Calculated properties

HSE06+BSE gives ScAlCl6 (C2, #5) a binding energy of the lowest Q = 0 exciton of 1.504 eV, an energy of the first bright exciton of 3.996 eV and a real part of the complex refractive index at 589 nm with excitonic effects of 1.964.